harmonic transition-state theory on r2SCAN+rVV10//rev-vdW-DF2 run on reaction Rh(EtCp)(cod)* → Rh(cod)* + (EtCp)* on Rh(211) precovered with 1.1 (EtCp) per nm², 1.78 nm² cell, cod: 1,5-cyclooctadiene (remark: the same calculation in rev-vdW-DF2 missed its lab check on clean surfaces' barriers; an adsorbate's ring lies on the surface, and has nearly left its metal; the slab's lower magnetic state isn't used; may be too fast, as any rise to the separated fragments isn't counted) finished: log10 of the forward rate constant in s⁻¹ (200 °C) = 12.9, log10 of the forward rate constant in s⁻¹ (300 °C) = 12.8, log10 of the forward rate constant in s⁻¹ (400 °C) = 12.8
harmonic transition-state theory on r2SCAN+rVV10//rev-vdW-DF2 run on the reaction RuOF4* → RuOF3* + F* on Ru(0001) precovered with 7.9 CO per nm², 1.02 nm² cell (remark: the same calculation in rev-vdW-DF2 missed its lab check on clean surfaces' barriers; may be too fast, as any rise to the separated fragments isn't counted) finished: log10 of the forward rate constant in s⁻¹ (200 °C) = 8.8, log10 of the forward rate constant in s⁻¹ (300 °C) = 9.6, log10 of the forward rate constant in s⁻¹ (400 °C) = 10.2, log10 of the reaction probability per collision from the gas (300 °C, if the layer doesn't block it) = 0.0
harmonic transition-state theory on r2SCAN+rVV10//rev-vdW-DF2 run on splitting of surface-bound Ru(CH3CH(CH2)CH3)Cl(CO)3 into RuCl(CO)3 and CH3CH(CH2)CH3 adsorbates on the aluminum/ruthenium-terminated (110) face of RuAl (remark: the same calculation in rev-vdW-DF2 missed its lab check on barriers; a ligand is bound by another atom than usual; only an estimate, as no saddle converged; the slab's lower magnetic state isn't used) finished: log10 of the forward rate constant in s⁻¹ (200 °C) = -6.3, log10 of the forward rate constant in s⁻¹ (300 °C) = -2.9, log10 of the forward rate constant in s⁻¹ (400 °C) = -0.6
harmonic transition-state theory on optB88-vdW//rev-vdW-DF2 run on dissociation of Hf(CH3)* into Hf(CH2)* and H* on the Si-terminated HfSi(210) surface (lattice parameters b < c < a) (remark: the same calculation in rev-vdW-DF2 missed its lab check on barriers) finished: log10 of the forward rate constant in s⁻¹ (200 °C) = 3.1, log10 of the forward rate constant in s⁻¹ (300 °C) = 4.8, log10 of the forward rate constant in s⁻¹ (400 °C) = 6.0, log10 of the backward rate constant in s⁻¹ (300 °C, per site at unit coverages) = 7.9
harmonic transition-state theory on RPBE//rev-vdW-DF2 run on reaction C2H5* → C2H4* + H* on Al-terminated Al3Ta(110) precovered with 4.3 C2H5 per nm², lateral cell area: 1.4 nm² finished: log10 of the forward rate constant in s⁻¹ (200 °C) = 0.6, log10 of the forward rate constant in s⁻¹ (300 °C) = 2.7, log10 of the forward rate constant in s⁻¹ (400 °C) = 4.2, log10 of the backward rate constant in s⁻¹ (300 °C, per site at unit coverages) = -3.0
harmonic transition-state theory on RPBE//rev-vdW-DF2 run on AlHF2(a) → AlF2(a) + H(a) on the Al-terminated (100) face of NiAl finished: log10 of the forward rate constant in s⁻¹ (200 °C) = 10.1, log10 of the forward rate constant in s⁻¹ (300 °C) = 10.6, log10 of the forward rate constant in s⁻¹ (400 °C) = 11.0, log10 of the backward rate constant in s⁻¹ (300 °C, per site at unit coverages) = 8.6, log10 of the reaction probability per collision from the gas (300 °C) = 0.0
harmonic transition-state theory on RPBE//rev-vdW-DF2 run on elementary step CH3CH2I* + * → CH3CHI* + H* on Co(0001) (remark: the path may rise further; only an estimate, as no saddle converged; a reactant or product has no intact minimum; further bonds break past the saddle) finished: log10 of the forward rate constant in s⁻¹ (200 °C) = 11.5, log10 of the forward rate constant in s⁻¹ (300 °C) = 11.6, log10 of the forward rate constant in s⁻¹ (400 °C) = 11.7, log10 of the reaction probability per collision from the gas (300 °C) = -3.6
harmonic transition-state theory on RPBE//rev-vdW-DF2 run on COH(a) → CO(a) + H(a) on the Al-terminated (10-11) face of Ni2Al3 finished: log10 of the forward rate constant in s⁻¹ (200 °C) = -1.4, log10 of the forward rate constant in s⁻¹ (300 °C) = 1.0, log10 of the forward rate constant in s⁻¹ (400 °C) = 2.6, log10 of the backward rate constant in s⁻¹ (300 °C, per site at unit coverages) = -3.1
harmonic transition-state theory on RPBE//rev-vdW-DF2 run on the reaction CHCHCO* → C2H2* + CO* on Ir(100) finished: log10 of the forward rate constant in s⁻¹ (200 °C) = 12.3, log10 of the forward rate constant in s⁻¹ (300 °C) = 12.4, log10 of the forward rate constant in s⁻¹ (400 °C) = 12.5, log10 of the backward rate constant in s⁻¹ (300 °C, per site at unit coverages) = -2.7
harmonic transition-state theory on RPBE//rev-vdW-DF2 run on the reaction ScCp2Cl* + SiH3* → ScCp2* + SiH3Cl* on Sc/Si-terminated ScSi(010) (axes c < a < b) finished: log10 of the forward rate constant in s⁻¹ (200 °C, per site at unit coverages) = -5.4, log10 of the forward rate constant in s⁻¹ (300 °C, per site at unit coverages) = -2.5, log10 of the forward rate constant in s⁻¹ (400 °C, per site at unit coverages) = -0.4, log10 of the backward rate constant in s⁻¹ (300 °C, per site at unit coverages) = 9.7
harmonic transition-state theory on r2SCAN+rVV10//rev-vdW-DF2 run on the reaction SiCH3* → CH3* + Si* on Si/Ti-terminated Ti5Si3(0001) (remark: the same calculation in rev-vdW-DF2 missed its lab check on barriers; run without spin, with rev-vdW-DF2's change with spin added; the program warned about an electronic state; the barrier may be too low, as DFT didn't follow the whole path) finished: log10 of the forward rate constant in s⁻¹ (200 °C) = 1.5, log10 of the forward rate constant in s⁻¹ (300 °C) = 3.6, log10 of the forward rate constant in s⁻¹ (400 °C) = 5.1, log10 of the backward rate constant in s⁻¹ (300 °C, per site at unit coverages) = -1.3
harmonic transition-state theory on rev-vdW-DF2 run on reaction AlH3(N(CH3)3)* → AlH2(N(CH3)3)* + H* on Al-terminated θ-CuAl2(001) precovered with 0.5 iPr-amd per nm², 1.83 nm² cell, iPr-amd: N,N'-diisopropylacetamidinate (remark: this method missed its lab check on clean surfaces' barriers; may be too fast, as any rise to the separated fragments isn't counted) finished: log10 of the forward rate constant in s⁻¹ (200 °C) = 7.3, log10 of the forward rate constant in s⁻¹ (300 °C) = 8.4, log10 of the forward rate constant in s⁻¹ (400 °C) = 9.2, log10 of the reaction probability per collision from the gas (300 °C, if the layer doesn't block it) = 0.0
harmonic transition-state theory on r2SCAN+rVV10//rev-vdW-DF2 run on the reaction SiH3Cl* → SiH3* + Cl* on Si-terminated C54-TiSi2(111) precovered with 15.4 F per nm², 1.36 nm² cell (remark: the same calculation in rev-vdW-DF2 missed its lab check on clean surfaces' barriers; the surface itself rearranges; the layer rearranges into a lower form than its reference; the layer has a lower arrangement that the search missed; the barrier may be too high, as the path starts above the reactants' lowest state; counts from the reactant's rearranged layer; the top may be too high, as its layer is in a higher form than the reactant's; may include a further rebuilding of the surface) finished: log10 of the forward rate constant in s⁻¹ (200 °C) = -11.2, log10 of the forward rate constant in s⁻¹ (300 °C) = -7.3, log10 of the forward rate constant in s⁻¹ (400 °C) = -4.6
harmonic transition-state theory on rev-vdW-DF2 run on reaction Ni(dmap)2* → Ni(CH3N(CH3)CH2C(CH3)O)(dmap)* + H* on Ni/Si-terminated NiSi(111), dmap: 1-dimethylamino-2-propoxide (remark: this method missed its lab check on barriers) finished: log10 of the forward rate constant in s⁻¹ (200 °C) = -5.7, log10 of the forward rate constant in s⁻¹ (300 °C) = -2.5, log10 of the forward rate constant in s⁻¹ (400 °C) = -0.2, log10 of the backward rate constant in s⁻¹ (300 °C, per site at unit coverages) = 2.0
harmonic transition-state theory on r2SCAN+rVV10//rev-vdW-DF2 run on the reaction Co(iPr-dad)2* → Co(CH3CH(CH3)NCHCNCH(CH3)CH3)(iPr-dad)* + H* on Si-terminated CoSi2(111) precovered with 4.0 I per nm², 1.49 nm² cell, iPr-dad: 1,4-diisopropyl-1,4-diazabutadiene (remark: the same calculation in rev-vdW-DF2 missed its lab check on clean surfaces' barriers; may be too fast, as any rise to the separated fragments isn't counted) finished: log10 of the forward rate constant in s⁻¹ (200 °C) = 7.7, log10 of the forward rate constant in s⁻¹ (300 °C) = 8.6, log10 of the forward rate constant in s⁻¹ (400 °C) = 9.3, log10 of the reaction probability per collision from the gas (300 °C, if the layer doesn't block it) = -5.4
harmonic transition-state theory on r2SCAN+rVV10//rev-vdW-DF2 run on surface step Si2H6* + Cl* → SiH3SiH2* + HCl* on the Si-terminated (112) surface of tetragonal MoSi2 with 8.1 pre-adsorbed Cl per nm², lateral cell area: 1.24 nm² (remark: the same calculation in rev-vdW-DF2 missed its lab check on clean surfaces' barriers; the surface itself rearranges; the layer has a lower arrangement that the search missed; the barrier may be too high, as the path starts above the reactants' lowest state; the layer rearranges into a higher form than its reference, and a lower one may exist; may include a further rebuilding of the surface) finished: log10 of the forward rate constant in s⁻¹ (200 °C, per site at unit coverages) = -9.3, log10 of the forward rate constant in s⁻¹ (300 °C, per site at unit coverages) = -5.5, log10 of the forward rate constant in s⁻¹ (400 °C, per site at unit coverages) = -2.9
harmonic transition-state theory on r2SCAN+rVV10//rev-vdW-DF2 run on SiH4* + Cl* → SiH3* + HCl* on NiSi2(111) (Si termination, precovered with 9.5 Cl per nm²), lateral cell area: 1.15 nm² (remark: the same calculation in rev-vdW-DF2 missed its lab check on clean surfaces' barriers; the surface itself rearranges; the barrier may be too high, as the path starts above the reactants' lowest state; the layer rearranges into a higher form than its reference, and a lower one may exist) finished: log10 of the forward rate constant in s⁻¹ (200 °C, per site at unit coverages) = -21.6, log10 of the forward rate constant in s⁻¹ (300 °C, per site at unit coverages) = -16.1, log10 of the forward rate constant in s⁻¹ (400 °C, per site at unit coverages) = -12.2
harmonic transition-state theory on RPBE//rev-vdW-DF2 run on the reaction Mo(CH2CHCH2)(Cp)* → Mo(Cp)* + CH2CHCH2* on Mo(111) (remark: an adsorbate's ring lies on the surface, and has nearly left its metal; the barrier may be too low, as DFT didn't follow the whole path) finished: log10 of the forward rate constant in s⁻¹ (200 °C) = 8.5, log10 of the forward rate constant in s⁻¹ (300 °C) = 9.2, log10 of the forward rate constant in s⁻¹ (400 °C) = 9.8
harmonic transition-state theory on optB88-vdW//rev-vdW-DF2 run on decomposition of AlI3* to AlI2* + I* over Al/Ir-terminated IrAl(110) in the presence of preadsorbed atomic chlorine (7.8 atoms/nm²), lateral cell area: 1.02 nm² (remark: the same calculation in rev-vdW-DF2 missed its lab check on clean surfaces' barriers; the layer rearranges into a higher form than its reference, and a lower one may exist; the barrier may be too high, as the path starts above the reactants' lowest state; the saddle is mainly another motion than the bond's breaking; may be too fast, as any rise to the separated fragments isn't counted) finished: log10 of the forward rate constant in s⁻¹ (200 °C) = 5.7, log10 of the forward rate constant in s⁻¹ (300 °C) = 6.9, log10 of the forward rate constant in s⁻¹ (400 °C) = 7.7
harmonic transition-state theory on rev-vdW-DF2 run on Mo(NH2)(HI)I2_ads → Mo(NH2)I2_ads + HI_ads on Mo2N(001) (β phase, Mo/N surface termination) (remark: this method missed its lab check on barriers; close to its periodic image, so may depend on the cell's size) finished: log10 of the forward rate constant in s⁻¹ (200 °C) = 10.0, log10 of the forward rate constant in s⁻¹ (300 °C) = 10.5, log10 of the forward rate constant in s⁻¹ (400 °C) = 10.9
harmonic transition-state theory on rev-vdW-DF2 run on the reaction CH3CH2CH2CH3* → CH3CH2CH2CH2* + H* on Al/Cu-terminated η2-CuAl(001) (axes b < c < a) (remark: this method missed its lab check on barriers) finished: log10 of the forward rate constant in s⁻¹ (200 °C) = -1.7, log10 of the forward rate constant in s⁻¹ (300 °C) = 0.6, log10 of the forward rate constant in s⁻¹ (400 °C) = 2.3, log10 of the backward rate constant in s⁻¹ (300 °C, per site at unit coverages) = 0.3, log10 of the reaction probability per collision from the gas (300 °C) = -11.4
harmonic transition-state theory on rev-vdW-DF2 run on the reaction Al(N(CH3)2)I2* → AlI2* + N(CH3)2* on Al-terminated D023-ZrAl3(110) (remark: this method missed its lab check on barriers) finished: log10 of the forward rate constant in s⁻¹ (200 °C) = 6.8, log10 of the forward rate constant in s⁻¹ (300 °C) = 8.0, log10 of the forward rate constant in s⁻¹ (400 °C) = 8.8, log10 of the backward rate constant in s⁻¹ (300 °C, per site at unit coverages) = 6.1, log10 of the reaction probability per collision from the gas (300 °C) = 0.0
harmonic transition-state theory on RPBE//rev-vdW-DF2 run on elementary step CH3C(CH2)O* + * → CH3C(CH)O* + H* on Pt(111) finished: log10 of the forward rate constant in s⁻¹ (200 °C) = 6.6, log10 of the forward rate constant in s⁻¹ (300 °C) = 7.7, log10 of the forward rate constant in s⁻¹ (400 °C) = 8.5, log10 of the backward rate constant in s⁻¹ (300 °C, per site at unit coverages) = 6.7
harmonic transition-state theory on rev-vdW-DF2 run on reaction HfH(cyclo[CCHCHCHCH])Cp(NH)* → HfHCp(NH)* + cyclo[CCHCHCHCH]* on Hf/N-terminated HfN(100) (remark: this method missed its lab check on barriers; only an estimate, as no saddle converged) finished: log10 of the forward rate constant in s⁻¹ (200 °C) = -2.2, log10 of the forward rate constant in s⁻¹ (300 °C) = 0.3, log10 of the forward rate constant in s⁻¹ (400 °C) = 2.2, log10 of the backward rate constant in s⁻¹ (300 °C, per site at unit coverages) = 5.7